First-principles data

| Formula | Case | Functional | Remark | Result |
|---|---|---|---|---|
| bare TiN(100) surface | surface N atom (bonded to 5 Ti, and to Al of the adsorbate; level with the adsorbate-free surface's top heavy atom) beside the adsorbed product of the step AlCl3 → AlCl2* + Cl*, θ = 0.86 nm⁻² | r2SCAN ΔSCF on r2SCAN+rVV10 geometries | its lab check passed, but had no case like this; the product may have lower forms | core-level N 1s binding energy (from the Fermi level, calibrated to one measured line) 397.01 eV; core-level N 1s binding-energy shift (relative to the substrate's own line) -0.21 eV; initial-state part of the N 1s shift (relative to the substrate's own line) -0.21 eV; final-state (screening) part of the N 1s shift (relative to the substrate's own line) 0.00 eV |
| fluorine-terminated (101) surface of α-cristobalite SiO2 with 4.9 F atoms/nm² | N atom (bonded to 2 C and Hf, and to Si of the surface) of intact adsorbed Hf(NEtMe)4, θ = 0.61 nm⁻² | HSE06 ΔSCF on r2SCAN+rVV10 geometries | its lab check passed, but had no case like this | core-level N 1s binding energy (from the vacuum level of the adsorbate-free surface, calibrated to one measured line) 405.14 eV |
| aminated (001) surface of monoclinic HfO2 with 3.8 bridging NH2 and 3.8 bridging OH groups per nm² | N atom (bonded to 2 C and Hf; one of 3 alike) of intact adsorbed Hf(NMe2)4, θ = 0.95 nm⁻² | HSE06 ΔSCF on r2SCAN+rVV10 geometries | its lab check passed, but had no case like this; the surface is metastable, as it has a lower form; at best metastable, as a reacted form is lower | core-level N 1s binding energy (from the vacuum level of the adsorbate-free surface, calibrated to one measured line) 401.93 eV |
| clean p(2×2)-reconstructed Si0.5Ge0.5(100) surface with asymmetric dimers | N atom (bonded to 2 C and Hf, and to Si of the surface; one of 2 alike) of intact adsorbed Hf(NMe2)4, θ = 0.82 nm⁻² | r2SCAN ΔSCF on r2SCAN+rVV10 geometries | its lab check passed, but had no case like this; one random arrangement of the alloy; a bond of the surface opens | core-level N 1s binding energy (from the vacuum level of the adsorbate-free surface, calibrated to one measured line) 404.26 eV |
| bare GaN(10-10) surface | surface N atom (bonded to 3 Ga, and to Al of the adsorbate; 0.2 Å above the adsorbate-free surface's top heavy atom; one of 2 alike) beside reacted AlMe2Cl (split into CH3AlCl (on Ga and N) and CH3 (on Ga)), θ = 1.01 nm⁻² | r2SCAN ΔSCF on r2SCAN+rVV10 geometries | its lab check passed, but had no case like this; other products may be lower | core-level N 1s binding energy (from the vacuum level of the adsorbate-free surface, calibrated to one measured line) 401.64 eV; core-level N 1s binding-energy shift (relative to the substrate's own line) -0.15 eV; initial-state part of the N 1s shift (relative to the substrate's own line) -0.23 eV; final-state (screening) part of the N 1s shift (relative to the substrate's own line) 0.08 eV |
| β-Si3N4 (0001) with surface densities of 6.0 nm⁻² for OH and 6.0 nm⁻² for NH | N atom (in C10H31N5Ta, which has no bond to the surface; bonded to 2 C and Ta; one of 4 alike) of reacted Ta(NMe2)5 (turned into C10H31N5Ta (with H from the slab, with no bond to the surface)), θ = 0.67 nm⁻² | r2SCAN ΔSCF on r2SCAN+rVV10 geometries | its lab check passed, but had no case like this; the surface is metastable, as it has a lower form; other products may be lower | core-level N 1s binding energy (from the vacuum level of the adsorbate-free surface, calibrated to one measured line) 404.49 eV; core-level N 1s binding-energy shift (relative to the substrate's own line) 1.67 eV; initial-state part of the N 1s shift (relative to the substrate's own line) 1.43 eV; final-state (screening) part of the N 1s shift (relative to the substrate's own line) 0.24 eV |
| bare Ir(111) | N atom (in C2H6N; bonded to 2 C, and to Ir of the surface) of the adsorbed product of the step Ta(NMe2)5 → Ta(NMe2)4* + NMe2*, coverage 0.98 per nm² | RPBE ΔSCF on r2SCAN+rVV10 geometries | its lab check passed, but had no case like this; the product may have lower forms | core-level N 1s binding energy (from the Fermi level, calibrated to one measured line) 397.56 eV |
| ZrO2(-111) (monoclinic, hydroxylated, bridging OH at 4.5 nm⁻²) | N atom (in C10H31N5Ta; bonded to 2 C and Ta; one of 4 alike) of reacted Ta(NMe2)5 (turned into C10H31N5Ta (with H from the slab, on O)), θ = 0.75 nm⁻² | PBEsol ΔSCF on r2SCAN+rVV10 geometries | its lab check passed, but had no case like this; other products may be lower | core-level N 1s binding energy (from the vacuum level of the adsorbate-free surface, calibrated to one measured line) 402.65 eV |